Simulation summary

At the DFT-PBEsol level, GaAlN2 (P3m1) shows a volume per atom of 10.9 Å3/atom.

According to rev-vdW-DF2, ZrPdS4 (No. 10) has a S-site bond length averaged over the 3 nearest neighbours of 2.500 Å.